Computed values

hexagonal tantalum(IV) sulfide (TaS<sub>2</sub>) in P6<sub>3</sub>/mmc, #194 | r²SCAN | Weiss temperature: 158 K